compound, symmetry, case, theory, remark, result
Sn2SSe, R-3m, "(11-20) facet, 4.1-Å-thick slab", GGA-PBE, -, surface energy 0.13 J/m2
GaBiO3, C2/m, "(001) facet, 13.8-Å-thick slab", GGA-PBE, doubtful, shortest distance between two atoms 1.949 Å